r²SCAN+U gives Mn3CrSn2(PO4)6 (space group P1) a volume per atom of 12.3 Å³ per atom.
r²SCAN predicts that Ti4VGe3 (space group I4/mcm) has a magnetic moment of 0.00 μB/atom.
r²SCAN+rVV10 predicts that Ho6CoTe2 (space group P-62m) has a holmium 5d density of states at the Fermi energy per eV per holmium atom of 0.94, a cobalt 3d density of states at the Fermi energy per eV per cobalt atom of 0.82, a tellurium 5s density of states at the Fermi energy per eV per tellurium atom of 0.008 and a tellurium 5p density of states at the Fermi energy per eV per tellurium atom of 0.061.
r²SCAN gives LaY9In2 (space group P4/mmm) an electronic density of states at the Fermi level N(EF) of 0.78 per eV per atom.
r²SCAN predicts that Yb(BH4)2 (space group P42/m) has an E above hull of 14 meV per atom, a cohesive energy of 3.38 eV/atom, a mass per unit volume of 3.54 g/cm3 and an energy of formation including the spin-orbit interaction of -0.363 eV/atom.
r²SCAN predicts that Ba2Pd6GaBi (space group C2/m) has a volume per atom of 23.6 Å³ per atom.
r²SCAN gives Mg4NiGa3 (space group Pmm2) (remark: metallic, and in good metals electrons carry most of the heat) a ratio of bulk to shear moduli (K/G) of 1.84, a P-wave velocity VP of 4.96 km s⁻¹, a transverse elastic wave velocity vt of 2.78 km s⁻¹, a mean sound velocity vm of 3.10 km s⁻¹, a TD of 354 K and an amorphous limit of the lattice thermal conductivity of 0.86 W/(m K).
r²SCAN+rVV10 shifted to the HSE06 gap predicts that TaP4S5Cl5 (space group P-1) has a direct absorption onset at α = 1 μm⁻¹ of 2.94 eV, a theoretical onset energy in excess of the band gap Eg of 0.05 eV, a direct absorption onset at α = 10 μm⁻¹ of 3.73 eV, a coefficient of direct absorption for 589 nm light of 0.00 per μm and an ideal solar cell efficiency η (thickness L = 0.5 μm, direct absorption) of 5.4 %.